Computed values

Interstitial Se in Ni5Si2 (Cccm) was studied in DFT (r2SCAN) (remark: with one Si atom pushed out of its site, with the framework broken), where its E_bind (single Se interstitial) equals -1.93 eV.